With HSE06 on r²SCAN geometries, we obtain for F_i at the Si-terminated core of the 30° Shockley partial in silicon carbide in F-43m (Burgers vector 1/6⟨112⟩, line along ⟨110⟩, glide plane (111), core structure: glide set, with its core atoms paired along the line, one defect per 12.3 Å of line) (remark: the same calculation in r2SCAN missed its lab check in Si) a binding energy to the dislocation (positive if they attract, Fermi level 0.77 eV above the valence band) of 3.60 eV and a binding energy to the dislocation (positive if they attract, Fermi level 2.23 eV above the valence band) of 1.44 eV.